We ran PBE on KB$_2$H$_7$ in I$\bar{4}$, no. 82 and found that its magnetic moment is 0.00 μB per atom.
We ran r²SCAN on FeO(SO$_4$) in P4/n, no. 85 (remark: the magnetic order is undecided) and found that its magnetic moment is 0.57 μB per atom.